When SnWSSe3 (space group P3m1) (on the lattice of TiWSSe3) is calculated with SCAN, the N(E) within ~0.2 eV of E_F is 0.211 states/eV per atom.
When InGeS (space group P4/nmm) is calculated with r2SCAN, the N(E) within ~0.2 eV of E_F is 0.336 states/eV per atom.
When GaTi₂C (space group R3m) is calculated with r2SCAN, the N(E) within ~0.2 eV of E_F is 0.293 states/eV per atom and the average band velocity magnitude at E_F is 4.813 10⁵ m/s.
We ran HSE06 on Cu₂CaGe₂ (space group I4/mmm) and found that its N(E) within ~0.2 eV of E_F is 0.253 states/eV per atom.
When AlAu₂Ti (space group P6₃/mmc) is calculated with rev-vdW-DF2, the N(E) within ~0.2 eV of E_F is 0.672 states/eV per atom.
When Ti2TaNi (space group P4/mmm) is calculated with rVV10, the N(E) within ~0.2 eV of E_F is 0.977 states/eV per atom and the average band velocity magnitude at E_F is 2.732 10⁵ m/s.
When Mo2WB6 (space group R-3m) is calculated with AM05, the N(E) within ~0.2 eV of E_F is 0.348 states/eV per atom.
We ran BEEF-vdW on NiRh₅ (space group P4/mmm) and found that its N(E) within ~0.2 eV of E_F is 1.603 states/eV per atom.
We ran mBEEF on Al₄MgSr (space group P6/mmm) (-1% [11-20] uniaxial strain) and found that its N(E) within ~0.2 eV of E_F is 0.399 states/eV per atom.
We ran HSE06 on NiCuAg₈ (space group Cmmm) (-3% (001) biaxial strain) and found that its N(E) within ~0.2 eV of E_F is 0.256 states/eV per atom and its average in-plane stress (tensile positive) is -3.770 GPa.
We ran r2SCAN+D3(BJ)-ATM on AlRuMo₂ (space group P4mm) and found that its N(E) within ~0.2 eV of E_F is 0.765 states/eV per atom and its average band velocity magnitude at E_F is 3.083 10⁵ m/s.
When AuMnHf₂ (space group P4/mmm) (in the Hf₂MoAu lattice) is calculated with r2SCAN, the N(E) within ~0.2 eV of E_F is 0.582 states/eV per atom and the average band velocity magnitude at E_F is 4.056 10⁵ m/s.
When D019 GaFe₃ (space group P6₃/mmc) (+0.8% (10-10) biaxial strain) is calculated with MS-B86bl, the N(E) within ~0.2 eV of E_F is 0.564 states/eV per atom, the electron spin polarization in an energy window around E_F is -43.38 %, the maximum spin magnetic moment on a single atom is 2.405 μB, the strain energy per atom is 1.315 meV/atom and the average in-plane stress (tensile positive) is 2.323 GPa. In experiments on unstrained GaFe3 (Fm-3m), the ordered moment is 1.5 μB (for Fe, 298 K, site A).
We ran AM05 on Pt₂PdSb₂ (space group R-3m) (+2% [1-100] uniaxial strain) and found that its N(E) within ~0.2 eV of E_F is 0.384 states/eV per atom, its strain energy per atom is 0.721 meV/atom and its tension-positive uniaxial stress is 0.718 GPa.
We ran r2SCAN+rVV10 on Co₂CaGeP (space group I4mm) and found that its N(E) within ~0.2 eV of E_F is 0.568 states/eV per atom.
We ran r2SCAN on TiNbCN (space group R3m) and found that its N(E) within ~0.2 eV of E_F is 0.341 states/eV per atom and its average band velocity magnitude at E_F is 6.397 10⁵ m/s.